DFT results

Calculations on Ba2MgB2S6 (R-3m, No. 166) with r2SCAN yield a CBM effective mass of 0.45 m0. Calculations on C2H2BrN3 (Pbca, No. 61) with r2SCAN+rVV10 yield a CBM effective mass of 4.50 m0.